First-principles data

Zn_Ti in a-Ti₃₈B₂₅N₃₇, mean of the per-site values; RPBE on r2SCAN geometries (remark: not checked against measurements; a learned potential made the glass; only 2 sites gave a value; sites were chosen for an easy hop of the host's atom); activation barrier for a jump into an adjacent vacant Ti site: 0.10 eV; ΔE_a vs Ti self-diffusion, vacancy hop (barrier difference − binding): -1.06 eV